DFT results

## rhombohedral La3Ir7Ge2 (R-3m)
r²SCAN results
mean atomic volume: 18.4 Å3/atom

## triclinic K3CuF6 (P-1)
HSE06 results
computed E_gap: 4.38 eV

## YbInBr3 (Cmcm)
r2SCAN+rVV10 results
effective mass of electrons: 0.43 mₑ

## orthorhombic SrHo2O4 (Pnma)
r²SCAN results
mean atoms-in-molecules (AIM) basin volume for Sr: 16.2 Å3
mean atoms-in-molecules (AIM) basin volume for Ho: 13.0 Å3
mean atoms-in-molecules (AIM) basin volume for O: 14.6 Å3